Simulation summary

[r2SCAN+rVV10] zero-bias junction of FE Hf0.5Zr0.5O2(001) (Pca2_1) with Ti-terminated TiN(111) on both sides, 8 cation planes thick, ordered alloy, rock-salt TiN strained to fit the film, single domain, polarization counted from cubic fluorite, with Ge in place of all the outermost cations at its top interface, polarized toward the top interface (remark: not checked against measurements): bulk-averaged out-of-plane polar cation–anion offset Δz_bulk = 0.29 Å